formula & case & functional & remark & energy relative to AbbA BcB stacking [meV per unit cell] & interlayer spacing between the facing atomic planes [Å] & electrostatic potential step (vacuum above minus below) [mV] \\
\hline
parallel bilayer of H-WTe2 on GaS with its upper layer shifted 7/12 of the cell's long diagonal from AbbA AbA stacking & sites lettered from the bottom, anions in capitals, strained to a common lattice, AbbA BcB is at 1/3 & r2SCAN+rVV10 & not checked against measurements & -1.50 & 3.456 & 0.3 \\